DFT results

Q: What does r2SCAN give for the intermetallic Pd2AuAl(001) surface (No. 129)?
A: The adsorption energy of F by r2SCAN is 0.71 eV.